First-principles data

Zr4Al3C6 (P63/mmc), uniaxial [11-20] strain of +2%, laterally clamped by r²SCAN → density of states N(E) averaged over approximately EF ± 0.4 eV 0.086 states/eV per atom, total energy per atom referenced to zero strain 6.419 meV per atom, stress along the uniaxial loading direction (positive for tension) 8.297 GPa
Fe2CoNi (P4/mmm) by PBEsol → density of states N(E) averaged over approximately EF ± 0.4 eV 1.156 states/eV per atom, spin polarization ratio near the Fermi energy -17.25 %, highest spin moment of any atom 2.567 μ_B
SnMoS4 (P21/m) by PBE+D3(BJ) → density of states N(E) averaged over approximately EF ± 0.4 eV 0.262 states/eV per atom
GaVC2 (P3m1) by revPBE → density of states N(E) averaged over approximately EF ± 0.4 eV 0.350 states/eV per atom
CaCdNi4O8 (F-43m) by PBE → density of states N(E) averaged over approximately EF ± 0.4 eV 0.492 states/eV per atom, spin polarization ratio near the Fermi energy 82.57 %, highest spin moment of any atom 0.744 μ_B
ZrNb5N6 (R32), pressurized to 1.5 GPa by PBE → density of states N(E) averaged over approximately EF ± 0.4 eV 0.292 states/eV per atom
Co8Ge5Si3 (R3), +4.5% shear strain between [0001] and [1-100] by SCAN → density of states N(E) averaged over approximately EF ± 0.4 eV 0.437 states/eV per atom
TaNb3V2N6 (P3m1) by PBEsol → density of states N(E) averaged over approximately EF ± 0.4 eV 0.173 states/eV per atom
HfPb5C3Ge3 (P3m1), at 2 GPa by r²SCAN+rVV10 → density of states N(E) averaged over approximately EF ± 0.4 eV 0.425 states/eV per atom
RuCoPd2Si8 (P2/m) by revPBE → density of states N(E) averaged over approximately EF ± 0.4 eV 0.264 states/eV per atom
Mo3ReS8 (Imm2), uniaxial [100] strain of +2.4%, laterally clamped by LDA (remark: doubtful) → density of states N(E) averaged over approximately EF ± 0.4 eV 0.257 states/eV per atom
NbMo3N4 (C2/m), (010) plane strained biaxially by +0.5% by r²SCAN → density of states N(E) averaged over approximately EF ± 0.4 eV 0.433 states/eV per atom
CoNb3S6 (P6322), (0001) plane strained biaxially by -3% by LDA → density of states N(E) averaged over approximately EF ± 0.4 eV 0.478 states/eV per atom
Al6N5Sb (P3m1) by LDA (remark: doubtful) → density of states N(E) averaged over approximately EF ± 0.4 eV 0.105 states/eV per atom
W3TaS7Se (P3m1) by r²SCAN+rVV10 → density of states N(E) averaged over approximately EF ± 0.4 eV 0.172 states/eV per atom
InCu3O2 (Pmma), pressurized to 8 GPa by PBE → density of states N(E) averaged over approximately EF ± 0.4 eV 0.165 states/eV per atom
Al3B5As8 (Pm), pressurized to 1.5 GPa by PBE+D3(BJ) → density of states N(E) averaged over approximately EF ± 0.4 eV 0.230 states/eV per atom
ZrTiH2 (Pm), (001) plane strained biaxially by -0.75% by PBEsol → density of states N(E) averaged over approximately EF ± 0.4 eV 0.632 states/eV per atom
Hf3Si4Ge7 (Cm) by revTPSS → density of states N(E) averaged over approximately EF ± 0.4 eV 0.412 states/eV per atom
Ti6AlSiC4 (P-6m2), +3% (0001) biaxial strain, out-of-plane dimension fixed by r²SCAN (remark: doubtful: the average over energy may be far from the value at the Fermi level itself, and can even change the other way) → density of states N(E) averaged over approximately EF ± 0.4 eV 0.314 states/eV per atom
GeSi11C2 (R3m), (0001) plane strained biaxially by +2.4% by TPSS → density of states N(E) averaged over approximately EF ± 0.4 eV 0.086 states/eV per atom
HfW5N6 (P-6m2) by PBEsol → density of states N(E) averaged over approximately EF ± 0.4 eV 0.493 states/eV per atom, isotropic shear modulus μ (Hill approximation) 139.1 GPa, VRH Young's modulus 370.5 GPa, stiffness matrix element C11 607.7 GPa, stiffness matrix element C12 250.0 GPa, stiffness matrix element C13 259.4 GPa
CoNi2Si6 (Cmcm) by LDA (remark: doubtful) → density of states N(E) averaged over approximately EF ± 0.4 eV 0.152 states/eV per atom
InGe2TaTe8 (Cm), +1.5% [010] uniaxial strain by optB88-vdW → density of states N(E) averaged over approximately EF ± 0.4 eV 0.328 states/eV per atom
Li4GaBSb2 (R-3m), pressurized to 1.5 GPa by PBEsol → density of states N(E) averaged over approximately EF ± 0.4 eV 0.217 states/eV per atom
WMoB4 (R-3m), (10-10) plane strained biaxially by +1.5% by PW91 → density of states N(E) averaged over approximately EF ± 0.4 eV 0.295 states/eV per atom
Hf4NbTa5Si6 (P3) by LDA (remark: doubtful: the average over energy may be far from the value at the Fermi level itself, and can even change the other way) → density of states N(E) averaged over approximately EF ± 0.4 eV 0.678 states/eV per atom
Hf4Ti2CN5 (P-3m1) by PBEsol → density of states N(E) averaged over approximately EF ± 0.4 eV 0.279 states/eV per atom
TiV2NbSe8 (Cmm2) by LAK → density of states N(E) averaged over approximately EF ± 0.4 eV 0.466 states/eV per atom, spin polarization ratio near the Fermi energy 72.34 %, highest spin moment of any atom 1.629 μ_B
HfNb3S4O4 (Cmmm) by LDA → density of states N(E) averaged over approximately EF ± 0.4 eV 0.487 states/eV per atom
Ti2PtNiSi2 (P21/m) by r²SCAN+rVV10 → density of states N(E) averaged over approximately EF ± 0.4 eV 0.449 states/eV per atom
LiMn3Fe2O8 (R3m), at 3 GPa by RPBE → density of states N(E) averaged over approximately EF ± 0.4 eV 0.487 states/eV per atom, spin polarization ratio near the Fermi energy -96.81 %, highest spin moment of any atom 3.357 μ_B